{"compound": "PbSe", "system": "2D sheet", "method": "DFT (PBE)", "IP [eV]": 4.49}
{"compound": "BiTeI", "system": "2D sheet, biaxial in-plane strain ε = +1.5%", "method": "DFT-LDA", "remark": "doubtful", "IP [eV]": 5.82}
{"compound": "GeSb2Te4", "system": "2D sheet, +1% in-plane uniaxial strain perpendicular to the shortest lattice vector, other dimensions fixed", "method": "r2SCAN meta-GGA", "remark": "doubtful", "IP [eV]": 4.69}
{"compound": "WSeTe", "system": "2D sheet, biaxial in-plane strain ε = +1.2%", "method": "r2SCAN meta-GGA", "IP [eV]": 5.04}
{"compound": "Hf3S4Se2", "system": "sheet", "method": "DFT (PBE)", "IP [eV]": 5.95}
{"compound": "ZrSn3S8", "system": "sheet", "method": "r2SCAN+rVV10", "IP [eV]": 6.97}
{"compound": "CdZnCl4", "system": "sheet", "method": "HSE06@PBE", "IP [eV]": 8.95}
{"compound": "Sn3Se5Te", "system": "2D sheet", "method": "r2SCAN meta-GGA", "remark": "doubtful", "IP [eV]": 5.60}
{"compound": "GeBi2SeTe3", "system": "2D sheet", "method": "HSE06@PBE", "remark": "doubtful", "IP [eV]": 4.72}
{"compound": "SnGeS2", "system": "2D sheet, lattice fixed to that of SnGeSe2", "method": "PBE0@PBE", "IP [eV]": 5.99}
{"compound": "ZrSSe", "system": "2D sheet, lattice fixed to that of PtSSe", "method": "HSE06@PBE", "IP [eV]": 6.00}
{"compound": "WMoSe4", "system": "2D sheet, biaxial in-plane strain ε = +1%", "method": "HSE06 hybrid DFT", "IP [eV]": 5.68}
{"compound": "HgSnBr6", "system": "2D sheet", "method": "DFT (PBE)", "IP [eV]": 7.07}
{"compound": "HfSn2S5Se", "system": "2D sheet, biaxial in-plane strain ε = -2.4%", "method": "WC", "remark": "doubtful", "IP [eV]": 5.87}
{"compound": "GeBi2STe3", "system": "2D sheet", "method": "HSE06@PBE", "remark": "doubtful", "IP [eV]": 5.39}
{"compound": "SnSSe", "system": "2D sheet", "method": "DFT (PBE)", "remark": "doubtful", "IP [eV]": 6.07}